## Ir3PdCa2Ge2P2 (space group C2, monoclinic)
PBEsol+DMFT results
largest long-lived d-shell local moment in the paramagnetic state: 0.026 Bohr magnetons
largest instantaneous d-shell moment m_inst: 0.715 Bohr magnetons
quasiparticle mass enhancement factor m*/m_b: 1.005

## RhCu2I6 (space group R-3, rhombohedral)
PBEsol+DMFT results
largest long-lived d-shell local moment in the paramagnetic state: 0.024 Bohr magnetons
largest instantaneous d-shell moment m_inst: 1.133 Bohr magnetons
quasiparticle mass enhancement factor m*/m_b: 1.004

## CoPt4CrP (space group P4/mmm, tetragonal)
PBEsol+DMFT results
largest long-lived d-shell local moment in the paramagnetic state: 3.734 Bohr magnetons
largest instantaneous d-shell moment m_inst: 3.930 Bohr magnetons

## L12 Ru3Nb
PBEsol+DMFT results
largest long-lived d-shell local moment in the paramagnetic state: 0.153 Bohr magnetons
largest instantaneous d-shell moment m_inst: 1.704 Bohr magnetons
quasiparticle mass enhancement factor m*/m_b: 1.210